| crystal | space group | system | functional | remark | result |
|---|---|---|---|---|---|
| InGaZnO4 | P2/m | Si on Ga's site next to a vacancy of Zn, Ga and Zn ordered in rows, charge -1, C1 symmetry | PBEsol at r2SCAN's lattice | - | average distance between the defect Si atom and 4 neighboring O atoms 1.669 Å |
| a free-standing (11-20) film of 5 cation layers cut from hexagonal (P-3m1) La2O3 | - | indexed on a 3.9 × 3.9 × 6.1 Å cell, bare | one-shot HSE06 on r2SCAN+rVV10 orbitals and geometries | not checked against measurements | surface energy per unit area (mean of both faces) 1.0 J m⁻²; energy relative to the bulk hexagonal (P-3m1) phase 538.4 meV per cation |
| 4H-SiC | P63mc | As on Si's site next to interstitial O, in its lowest form at each charge | DD-r2SCAN | not checked against measurements | transition level ε(+/-) measured from the VBM 2.25 eV; pressure coefficient of the (+1/-1) charge transition level with respect to the valence band edge 0 meV/GPa; pressure coefficient of E_C − ε(+1/-1) 3 meV/GPa |
| bare Pt(111) | - | reaction HfCp2Cl2 → C10H9Cl2Hf* + H* (by C-H scission; HfCp2Cl2 = dichlorobis(cyclopentadienyl)hafnium), 1.07 nm² cell | RPBE//r2SCAN+rVV10 | r2SCAN+rVV10 missed its lab check on barriers; a lower path may exist; its electronic state is in doubt | saddle-point energy relative to the isolated reactants 1.81 eV |
| the gas-phase reaction GeMe3(OtBu) → GeMe3(OH) + Me2C=CH2 | - | - | r2SCAN-D4//PBE0-D3(BJ) | not checked against measurements | one-step enthalpic barrier at 298 K 221.7 kJ mol⁻¹ |
| antipolar orthorhombic (Pbca) HfO2 with Yb on 18.8% of the cation sites and compensating vacancies on 4.69% of the O sites | - | stress-free, one quasi-random Hf26Yb6O61 cell | GGA-PBEsol | not checked against measurements; the antipolar phase is strongly distorted | short lattice constant of the pseudocubic cell 5.063 Å; intermediate edge length of the pseudocubic cell 5.107 Å; largest pseudocubic lattice parameter 5.191 Å |
| *H2O + *Cl → *HCl + *OH on Co(0001) | - | - | r2SCAN+rVV10//rev-vdW-DF2 | not checked against measurements | ΔE_r (each adsorbed species calculated separately) 1.14 eV |
| polar Pca2₁ HfO2 containing Y on 6.25% of cation sites together with compensating O-site vacancies on 1.56% of O sites | - | stress-free, one quasi-random Hf30Y2O63 cell, single domain, axis 1 the long one and 3 along the polarization as counted from fluorite | r²SCAN | not checked against measurements | piezoelectric stress constant e33 -1.21 C/m2; piezoelectric stress constant e31 -1.60 C/m2; piezoelectric stress constant e32 -1.39 C/m2; piezoelectric stress constant e15 -0.26 C/m2; piezoelectric stress constant e24 0.59 C/m2 |
| bare NiO(100) surface | - | reaction Ni* + CH3OH(g) → Ni(OCH3)* + H* (on O) at a top Ni atom (originally bonded to 5 O), 1.38 nm² cell | RPBE//r2SCAN+rVV10 | not checked against measurements | ΔE_uptake of the ligand 0.73 eV |
| α-quartz SiO2 | P3221 | P on Si's site, net spin 1 μB at charge 0 and 0 μB at charge -1, in a metastable form at charge -1 | r²SCAN | one charge is never the lowest (negative U); such barriers missed their lab check, and real ones can be far lower | ΔE_b for electron capture, q = 0 (classical, from potential energy curves along the configuration coordinate) 0.00 eV; non-radiative electron-capture barrier by Marcus theory, starting from charge state 0 0.00 eV; height of the crossing point above the initial-state minimum in the configuration coordinate diagram, hole capture at q = -1 1.71 eV; Marcus activation energy for hole capture by the defect in charge state -1 1.06 eV |
| OH adsorbed on bare Cu(111) | - | coverage 1.14 per nm², intact | rev-vdW-DF2 | the same calculation in r2SCAN+rVV10 missed its lab check | binding energy to the surface (negative if bound) -3.18 eV |
| monoclinic hafnia | No. 14 | lanthanum-vacancy pair (La_Hf–Va_O), charge 0, spin 1/2, on the O site with 3 Hf at a mean 2.08 Å, about C1 symmetry, nucleus: O with 3 Hf at 2.06 to 2.17 Å, 3.72 Å from the atom with the most spin | DD-PBE0 on HSE06 geometries | - | Fermi contact hyperfine coupling a_iso of ¹⁷O -9.86 MHz; ¹⁷O axial hyperfine parameter b with A∥ = a + 2b -1.92 MHz; ¹⁷O nuclear quadrupole coupling e²Qq/h 1.55 MHz; net spin within the atom's Voronoi cell 0.042 electrons |
| Si0.5Ge0.5(100)(2×1) with two H per dimer (one on each atom) | - | etch step (*Si)Si(OH)3 + H2O(g) + H2O(g) → *SiH + H2O(g) + Si(OH)4(g) (H2O breaking the last Si-Si back bond, with a second H2O as the proton's relay; once the site has reacted with 2 H2O), at the Si that starts bonded to O at 1.63, O at 1.64, O at 1.65 and Si at 2.36 Å, whose 2.36 Å bond breaks, 1.22 nm² cell | rev-vdW-DF2//r2SCAN+rVV10 | r2SCAN+rVV10 missed its lab check on barriers; one random arrangement of the alloy | E_act (adsorbed reactants → TS) 1.04 eV; ΔE_TS vs. isolated reactants 0.06 eV |
| fluorinated m-ZrO2(-111) (18.0 F/nm²) with adsorbed MoCl5 | - | coverage 0.75 per nm², intact | r2SCAN+rVV10 | not checked against measurements; the surface is metastable, as it has a lower form; a bond of the surface opens | binding energy to the surface (negative if bound) -0.86 eV |
| Zn-Ti co-doped wurtzite AlN with 8.33% Zn and 8.33% Ti on the cation sites | - | (0001) film at 0% biaxial strain, one quasi-random Al40Zn4Ti4N48 cell, single domain | r2SCAN+rVV10 | this method missed its lab check | effective d33 of a film clamped by its substrate, along the film normal 5.24 pm/V |
| an isolated pair of neutral Cu and Zr atoms | - | lowest electronic state found, relative to the separate atoms | scalar-relativistic ωB97M-V | not checked against measurements | interaction energy ΔE_int at 1.2 Å 44.94 eV; interaction energy ΔE_int at 1.3 Å 28.12 eV; interaction energy ΔE_int at 1.4 Å 17.56 eV; interaction energy ΔE_int at 1.5 Å 10.91 eV; interaction energy ΔE_int at 1.6 Å 6.687 eV; interaction energy ΔE_int at 1.8 Å 2.176 eV |